Simulation summary

The band of the O-H stretch of weakly hydrogen-bonded OH bonded to Si (one mode per cell) at the reacting site before the step O-H* + O-MoCl4* → (O)2MoCl3* + HCl (earlier: MoCl5 binds at O-H and loses Cl as HCl) on amorphous SiO₂ surface carrying 4.1 × 10¹⁴ OH/cm² (cell area 1.5 nm²) was studied in rev-vdW-DF2 (remark: one small patch, and a learned potential made the glass), where its average length of the bonds undergoing the stretching vibration equals 0.975 Å.
Within DFT (PBEsol), the band of the Mo-O stretch of O bonded to Mo (one mode per cell) at the reacting site before the step O-H* + O-MoO2Cl* → (O)2MoO2* + HCl (earlier: MoO2Cl2 binds at O-H and loses Cl as HCl) on hydroxylated monoclinic HfO2(001), with 7.6 bridging OH per nm² (1.1 nm² cell) is found to have an average length of the bonds undergoing the stretching vibration of 1.694 Å.
The band of the S-C stretch of CH2 bonded to C and S (one mode per cell) at the reacting site after the step EtSH → SEt* + H* (EtSH dissociates at a bond to H) on clean Ru(0001) (cell area 1.0 nm²) was studied in DFT (PBEsol) (remark: the product may have lower forms), where its average length of the bonds undergoing the stretching vibration equals 1.834 Å.
Within rev-vdW-DF2, the band of the Si-H stretch of SiH bonded to three Si (4 modes per cell) at the reacting site after the step SnCl4(g) → SnCl3* + Cl* (at two bonded surface atoms (bare Si and bare Si)) on otherwise H-covered Si(110) (1.3 nm² cell) (remark: the product may have lower forms) is found to have an average length of the bonds undergoing the stretching vibration of 1.501 Å.